r2SCAN meta-GGA gives the point defect Va_Y^× in Y4IrIn (space group #216) (24f site at (0.31, 0, 0), Y-rich conditions) a ΔEf without atomic relaxation of 2.25 eV and a ΔM_net of -0.4 μB.

r2SCAN meta-GGA gives the point defect Va_Sr^× in BaSr3Ti4O12 (space group #123) (2g site at (0, 0, 0.25), under Sr-rich conditions) a ΔEf without atomic relaxation of 10.52 eV.

r2SCAN+rVV10 gives the point defect Va_P^× in Mg2P2Se6 (space group #148) (P-rich) (remark: ends as Se on P's site beside a vacancy of Se) a ΔEf without atomic relaxation of 5.68 eV and a ΔM_net of 1 μB.

r2SCAN meta-GGA predicts that the point defect Va_Al^× in Ag2AlBS4 (space group #82) (Al-rich) has a ΔEf without atomic relaxation of 5.88 eV and a ΔM_net of 1 μB.